{"compound": "Bi5SbS3Te6", "space_group": "Cm", "method": "HSE06+D3(BJ)", "electron band mass [mₑ]": 0.35}